Calculated properties

[r2SCAN+rVV10] Ir_6 on clean α-MoO3(010), most stable isomer lying flat on the surface (remark: the flat form isn't level): closest Ir···Ir contact within the cluster = 2.30 Å, nearest-neighbour distance to surface O = 1.89 Å, cluster charge by Bader (QTAIM) partitioning = 1.89 e, net Hirshfeld spin moment of the cluster = 0.6 μB, adhesion energy relative to the free cluster frozen in its supported geometry (positive = bound) = 8.73 eV
[HSE06] F on O's site in amorphous InGaZnO4 (cooled at 3 K/ps), at an O site originally bonded to Zn at 1.98 Å, In at 2.15 Å, In at 2.17 Å, In at 2.19 Å (remark: a learned potential made the glass; not checked against measurements; one site in one model): charge-state transition level (1-/1+) under the CBM = -1.22 eV
[rev-vdW-DF2//r2SCAN+rVV10] bare Cu(100), reaction BuSH → SBu* + H* (by S-H scission; BuSH = butanethiol), 1.01 nm² cell (remark: r2SCAN+rVV10 missed its lab check on barriers): activation energy from the adsorbed state = 0.41 eV, transition-state energy relative to the separated reactants = -0.59 eV
[PBEsol] polar orthorhombic (Pca21) Hf0.5Zr0.5O2 with W on 6.25% of the cation sites and compensating vacancies on 3.12% of the cation sites, stress-free, one quasi-random Zr15Hf14W2O64 cell (remark: not checked against measurements): calculated energy gap (counting any defect levels) = 2.5 eV
[LC-ωPBE-D3(BJ)/SMD//B3LYP-D4] H3PO4-assisted hydrolysis of the Si–N bond in the silicon nitride cluster model Si(NHSiH3)(NH2)2-NH2 in aqueous solution, associative alternative to the lowest reaction path identified, at 1 M etchant with 3 more explicit waters (remark: this method missed its lab check; ωB97M-V's Si-N barriers are far below those from measured etch rates): largest free energy barrier at 25 °C measured from the reactants or any preceding minimum = 33.5 kJ mol⁻¹
[LAK on r2SCAN geometries] In-Ga-Zn oxide (amorphous, 1:1:2 metal atomic ratio), H atom (neighbours Ga at 1.69 Å (which has 3 O), Zn at 1.85 Å (3 O), Zn at 1.92 Å (3 O); nearest O at 2.55 and 2.73 Å) at an O vacancy holding one H (charge 0; as H on metal; the missing O was bonded to 1 Ga and 3 Zn; nearest metals Zn at 1.8 Å, Ga at 1.8 Å, Zn at 2.9 Å, Zn at 3.4 Å and Zn at 3.4 Å) (remark: a learned potential made the glass; this form is never the stable one in HSE06): s-orbital spin population in the atom's PAW sphere = 0.001 electrons
[optB88-vdW//rev-vdW-DF2] IrO2/Ir(211) (remark: the same calculation in rev-vdW-DF2 missed its lab check): adsorption energy ΔE_ads (exothermic negative) = -5.22 eV, formation energy relative to Ir(s), H2O(g) and H2(g) = 0.79 eV
[HSE06 on r2SCAN+rVV10 geometries] Ca-doped tetragonal (P42/nmc) ZrO2 with Ca on 3.12% of cation sites and compensating vacancies on 1.56% of O sites, coherent with the (111) plane of the polar phase at +3% biaxial strain, in its own most stable orientation, one SQS supercell (Zr31CaO63) (remark: not checked against measurements; the tetragonal cell is distorted, and is tetragonal only on average): calculated energy gap (counting any defect levels) = 5.3 eV
[B3LYP-D4/C-PCM with no outer waters] [Ca(HO2)(H2O)6]⁺ cation in water, distorted dodecahedral, singlet, ligand bound by 1 O and 1 OH, protonated at coordinated O; ligand, in any protonation state: peroxide: highest harmonic frequency = 3854 cm⁻¹
[ωB97M-V//r2SCAN+rVV10] dried amorphous SiO2, with strained, exposed Si and 1.4 free OH per nm², tetrakis(dimethylamido)hafnium adsorbed on a full inhibitor layer of butanethiol (bound by BuSH → C4H9S* + H*; 0.7 per nm²), 1.45 nm² cell (remark: not checked against measurements; one patch of a glass that a learned potential made; the slab has a lower form): E_ads of the molecule (negative = bound) = -2.26 eV
[rev-vdW-DF2//r2SCAN+rVV10] CH3 on the hydroxylated (-111) facet of monoclinic-phase ZrO2 bearing 4.5 bridging OH nm⁻², molecularly adsorbed at 0.75 per nm² (remark: not checked against measurements): adsorbate binding energy E_b (more negative = stronger binding) = -0.39 eV
[a mean-field microkinetic model on rev-vdW-DF2 (worse than guessing on published processes)] thermal ALD of NiSi2 on Si-terminated NiSi2(111) from NiCp2, then SiCl4, then H2, doses: 10 Pa for 2 s then 100 Pa for 10 s then 100 Pa for 10 s, with 5 s purges (remark: this model missed its lab check; growth from the precursor alone may be false; the model has no sink for the precursor's carbon, so any that stays limits growth; saturation is unsure, as dense layers rebuild the surface; no growth of NiSi2, with solid C favoured; that may be false, as this functional puts deposition too far uphill; not yet steady): net growth per cycle (GPC) of Ni at 300 °C = 0.090 atoms/nm², net growth per cycle (GPC) of Si at 300 °C = 0.037 atoms/nm²
[r2SCAN] In-Ga-Zn oxide (amorphous, 5:1:6 metal atomic ratio), H atom (neighbours Zn at 1.69 Å (which has 3 O), In at 1.95 Å (4 O); nearest O at 2.52 and 2.68 Å) at an O vacancy holding one H (charge +1; as H on metal; the missing O was bonded to 2 In and 2 Zn; nearest metals Zn at 2.2 Å, In at 2.2 Å, Zn at 2.6 Å, Zn at 2.6 Å and In at 2.7 Å) (remark: such values missed their lab check, which had only other elements; a learned potential made the glass): ²H NMR quadrupolar coupling parameter C_Q = 0.040 MHz, asymmetry η_Q of the quadrupole coupling tensor = 0.74
[r2SCAN] zinc selenide (ZnSe) in F-43m, (110) APB with an in-plane rigid-body translation, after a lateral shift from the ideal structure: normal displacement across the fault (positive for expansion) = 0.313 Å
[harmonic transition-state theory on RPBE//rev-vdW-DF2] reaction Ti(N(CH3)2)3(Cp)* + H* → Ti(N(CH3)2)3* + CpH* on N/Ti-terminated TiN(100) (remark: the path may rise further; a lower path, on which other bonds change too, may exist; only an estimate, as no saddle converged): log10 of the forward rate constant in site⁻¹ s⁻¹ at 200 °C and unit coverages = -6.0, log10 of the forward rate constant in site⁻¹ s⁻¹ at 300 °C and unit coverages = -2.5, log10 of the forward rate constant in site⁻¹ s⁻¹ at 400 °C and unit coverages = 0.0, log10 k_b (s⁻¹ per site, unit coverages) at 300 °C = -2.9
[r2SCAN+rVV10//rev-vdW-DF2] the reaction Rh(C2H4)2Cp(g) + 15/2 HCHO(g) → Rh(s) + 2 C2H4(g) + 15/2 CO(g) + 5 CH4(g) (remark: this method missed its lab check, putting depositions too far uphill): E_elec(products) − E_elec(reactants) = -2.83 eV, free energy change of the reaction at 200 °C, 1 bar of each gas = -7.15 eV, free energy change of the reaction at 300 °C, 1 bar of each gas = -8.01 eV, free energy change of the reaction at 400 °C, 1 bar of each gas = -8.84 eV
[rev-vdW-DF2] rhodium silicide (RhSi) in Pnma, (110) facet, outer planes as cut: Si/Si/Rh/Rh at depths of 0.0/0.4/0.8/0.9 Å, axes: 5.6 × 3.1 × 6.4 Å (remark: not checked against measurements): surface energy per unit area (at mid-range chemical potentials) = 2.0 J m⁻², surface energy per unit area (Si-poor limit) = 2.2 J m⁻², surface energy per unit area (Si-rich limit) = 1.8 J m⁻²
[r2SCAN+rVV10//rev-vdW-DF2] the reaction SiHN(C(CH3)(NCH3))(CH3)* → SiN(C(CH3)(NCH3))(CH3)* + H* on Ru(10-15) (remark: not checked against measurements): reaction energy for separately adsorbed reactants and products = -0.64 eV
[binary-encounter-Bethe (BEB) theory on Hartree-Fock orbitals with an ωB97M-V threshold] gaseous Ir(acac)(CO)2, name: (acetylacetonato)dicarbonyliridium (remark: not checked against measurements; Hartree-Fock's electronic state may differ from DFT's): ionization rate constant K_iz for Maxwellian electrons at T_e = 2 eV = 6.6e-16 m³/s, ionization rate constant K_iz for Maxwellian electrons at T_e = 3 eV = 4.6e-15 m³/s, ionization rate constant K_iz for Maxwellian electrons at T_e = 5 eV = 2.8e-14 m³/s, ionization rate constant K_iz for Maxwellian electrons at T_e = 10 eV = 1.5e-13 m³/s
[r2SCAN molecular dynamics] aluminum oxide (Al2O3), oxygen recoil atom, corundum, PKA CN = 4 (Al), N = 190 atoms, T = 0 K, impulse ~3° off [0001] and 49° off a PKA→ligand vector, impact parameter b = 0.3 Å for the O atom 4.3 Å ahead: peak kinetic energy of any non-PKA atom (32.6 eV recoil) = 3.2 eV, peak kinetic energy of any non-PKA atom (35.7 eV recoil) = 4.0 eV
[HSE06] a-InGaZnO (In:Ga:Zn = 3:1:1) with one O atom replaced by Cl, O site with d(O–Zn) = 2.07 Å and d(O–In) = 2.12, 2.16, 2.22 Å in the defect-free cell, ε_F at CBM, μ = ½E(Cl2) and ½E(O2) (remark: a learned potential made the glass; not checked against measurements; one site in one model): E_form, charge state +1 = 2.15 eV
[RPBE//rev-vdW-DF2] adsorbed NH3 on the (111) surface of molybdenum, periodic surface cell of 1.2 square nanometres: mean energy of adsorption per adsorbed species at 0.8 nm⁻² (more negative = stronger binding, zero = unbound) = -0.68 eV, mean energy of adsorption per adsorbed species at 3.3 nm⁻² (more negative = stronger binding, zero = unbound) = -0.55 eV, mean energy of adsorption per adsorbed species at 5.8 nm⁻² (more negative = stronger binding, zero = unbound) = -0.41 eV, mean energy of adsorption per adsorbed species at 7.5 nm⁻² (more negative = stronger binding, zero = unbound) = -0.25 eV, mean energy of adsorption per adsorbed species at 9.2 nm⁻² (more negative = stronger binding, zero = unbound) = -0.08 eV
[r2SCAN] amorphous In-Ga-Zn oxide (In:Ga:Zn = 3:1:2), O atom (neighbours Zn at 1.93 Å (which has 5 O), In at 2.10 Å (6 O), In at 2.16 Å (5 O), In at 2.21 Å (5 O)), defect-free, quenched sample 3 (remark: not checked against measurements; a learned potential made the glass): O 1s BE shift (initial state only) vs. mean O BE of the defect-free film = -0.30 eV
[ωB97M-V//ωB97X-D3(BJ)] formation of the CO⁺/MnCl(CO)4⁻ ion pair in electron collisions with free MnCl(CO)5 molecules (remark: not checked against measurements): reaction threshold energy from thermochemistry at 0 K = 13.19 eV